Calculated properties

crystal	symmetry	functional	ionisation energy [eV]
(001)-oriented PtIrCl8 surface	C2/m, #12	r²SCAN+rVV10	6.9